HSE06 gives CsNa2LaCl6 (R3) a calculated band gap of 6.5 eV.
GAM predicts that Pb7Si3C4 (R3m) has a formation energy of 1.0 eV per atom.
r²SCAN gives NaGeP (R3m) a mean lattice thermal conductivity at 300 K of 7.977 W/(m K), a lattice thermal conductivity across the c axis at 300 K of 10.68 W/(m K), a lattice thermal conductivity along the c axis at 300 K of 2.566 W/(m K) and a mean lattice thermal conductivity at 300 K with a single isotope of each element of 8.675 W/(m K).
LDA predicts that Rb2HgGeSe4 (I-42m) (remark: doubtful) has a mean electron effective mass of 0.61 electron masses.
MS1 gives PrPdSn (P-62m) a density of states within about 0.2 eV of the Fermi level of 1.036 states/eV per atom, a spin polarisation near the Fermi level of 75.32 % and a largest spin moment on one atom of 2.031 μB.
PET-MAD-S 1.6 (machine-learned potential) predicts that SrInO6I (P312) (on the lattice of RaInO6I) has a lowest optical phonon at the zone centre (negative if imaginary) of 90.72 cm⁻¹.
PET-MAD-S 1.6+D3(BJ) (machine-learned potential) predicts that In2GaP2As (I-4m2) (+3% biaxial strain in the (001) plane) has an energy relative to the unstrained cell of 12.07 meV/atom and a mean in-plane stress, positive in tension of 2.592 GPa.
LDA gives CaLaAgS3 (P21/m) (remark: doubtful: it includes the strain energy of another functional's geometry) a formation energy of -1.7 eV per atom.
HSE06 predicts that HfZr2TiN2 (Pm) has a density of states within about 0.2 eV of the Fermi level of 0.348 states/eV per atom.
RS-DDH gives Al3PAs2 (P3m1) (at 6 GPa) a calculated band gap of 1.9 eV.
PET-OMat-S (machine-learned potential) predicts that Pb4SSe2Te (R3m) has a formation energy of -0.5 eV per atom.
PET-OMat-S+D3(BJ) (machine-learned potential) gives Na2ThBr6 (P-31m) a volume of 33 Å³ per atom.